Calculated properties

Formula & Functional & Permanent electric dipole moment [D] & Energy of the highest-lying occupied molecular orbital [eV] & Calculated ε$_{LUMO}$ − ε$_{HOMO}$ [eV] & Zero-point vibrational correction [kJ mol⁻¹] & Standard molar entropy at 298 K [J/(mol K)] & Harmonic wavenumber of the strongest infrared band [cm-1] \\
\hline
gaseous AlMe2(OSiH3) & PBE0-D3(BJ) & 1.30 & -7.67 & 7.08 & 263.3 & 428 & 1121 \\